Sr$_{4}$Se$_{3}$ [R$\bar{3}$m] by r2SCAN+rVV10 → shear modulus μ 19.2 GPa, Young's modulus of elasticity 48.7 GPa, Poisson's ratio (μ) 0.27, theoretical density 4.06 g/cm^3, K 34.9 GPa, elastic anisotropy index Aᵁ 0.10
Ta$_{5}$Fe$_{6}$Al [Immm] by DFT (r2SCAN) → number of electrons in occupied 5d states per Ta atom 4.0, Ta 5d-band center vs. E$_{F}$ (occupied states) -2.92 eV, number of electrons in occupied 3d states per Fe atom 6.9, Fe 3d-band center vs. E$_{F}$ (occupied states) -2.19 eV, number of electrons in occupied 3p states per Al atom 2.6, Al 3p-band center vs. E$_{F}$ (occupied states) -3.57 eV
DyCuW$_{2}$O$_{8}$ [P$\bar{1}$] by DFT (r2SCAN) → mean atoms-in-molecules (AIM) basin volume for Dy 13.8 Å³, mean atoms-in-molecules (AIM) basin volume for Cu 13.7 Å³, mean atoms-in-molecules (AIM) basin volume for W 9.2 Å³, mean atoms-in-molecules (AIM) basin volume for O 13.5 Å³
K$_{2}$NiCr$_{2}$Se$_{6}$ [C2/m] by r2SCAN shifted to the HSE06 gap → refractive index n for 589 nm light polarised nearly normal to the b–c plane 2.59, index of refraction along b at a wavelength of 589 nm 2.87, n (λ = 589 nm, E at 4° to c) 2.69
HfRh$_{7}$As$_{2}$ [I4/mmm] by DFT (r2SCAN) (remark: metallic, and in good metals electrons carry most of the heat) → Pugh's ductility index (B/G) 2.49, longitudinal speed of sound 5.44 km s⁻¹, v$_{t}$ 2.78 km s⁻¹, Debye velocity 3.11 km s⁻¹, characteristic Debye temperature Θ 374 K, κ$_{L}$,min 0.99 W m⁻¹ K⁻¹
ZnMnCl6 [P-31m] by r2SCAN+U+rVV10 → Mn–Cl nearest-neighbor distance 2.30 Å, Zn–Cl nearest-neighbor distance 2.44 Å
Ca$_{2}$Zn$_{3}$Sn [Fmmm] by DFT (r2SCAN) → calcium 3d density of states at the Fermi energy per eV per calcium atom 0.43, zinc 3d density of states at the Fermi energy per eV per zinc atom 0.005, tin 5s density of states at the Fermi energy per eV per tin atom 0.013, tin 5p density of states at the Fermi energy per eV per tin atom 0.33
Rb$_{4}$CaCd$_{3}$F$_{12}$ [Im$\bar{3}$m] by DFT (r2SCAN) → energy above the ground-state hull 0.0 meV per atom, E$_{coh}$ 3.91 eV atom⁻¹, theoretical density 4.54 g/cm^3
YPt5 [Cmmm] by DFT (r2SCAN) → DOS at the Fermi level 0.96 per eV per atom
TaNiGe [Pnma] by DFT (r2SCAN) → interband imaginary permittivity ε″ at 3 eV 16, interband imaginary permittivity ε″ at 5 eV 11
K$_{5}$AuO$_{2}$Br$_{2}$ [Pbam] by r2SCAN+rVV10 → number of electrons in occupied 3p states per K atom 5.9, barycentre of the filled part of the K 3p band referenced to the valence band edge E$_{v}$ -13.73 eV, number of electrons in occupied 5d states per Au atom 9.4, barycentre of the filled part of the Au 5d band referenced to the valence band edge E$_{v}$ -3.24 eV, number of electrons in occupied 2p states per O atom 5.2, barycentre of the filled part of the O 2p band referenced to the valence band edge E$_{v}$ -1.64 eV
BaPdPtGa$_{2}$ [P4/nmm] by DFT (r2SCAN) → Re ε$_{r}$ at 633 nm wavelength -7.8, imaginary part of the dielectric function at 633 nm 13
Mn$_{3}$NiPt$_{12}$ [P4/mmm] by DFT (r2SCAN) → absolute value of the spin moment μ$_{S}$ at the Mn site (SOC included) 4.03 μ_B, absolute value of the spin moment μ$_{S}$ at the Ni site (SOC included) 0.85 μ_B, absolute value of the spin moment μ$_{S}$ at the Pt site (SOC included) 0.16 μ_B, net spin magnetisation including spin-orbit coupling 14.65 μB per formula unit
K$_{2}$VBr$_{4}$F$_{2}$ [I4/mmm] by r2SCAN+U+rVV10 → heat of formation -1.97 eV atom⁻¹
Mg$_{4}$Ag$_{2}$ZnGa$_{2}$ [P$\bar{1}$] by DFT (r2SCAN) → ⟨q$_{Bader}$⟩(Mg) 1.51 e, ⟨q$_{Bader}$⟩(Ag) -1.24 e, ⟨q$_{Bader}$⟩(Zn) -0.62 e, ⟨q$_{Bader}$⟩(Ga) -1.48 e
Ca4CuAuN2 [Amm2] by DFT (r2SCAN) → interband imaginary permittivity ε″ at 0.5 eV 9.8, interband imaginary permittivity ε″ at 0.75 eV 1.7, interband imaginary permittivity ε″ at 1 eV 3.0, interband imaginary permittivity ε″ at 1.25 eV 11, interband imaginary permittivity ε″ at 1.5 eV 20, interband imaginary permittivity ε″ at 2 eV 12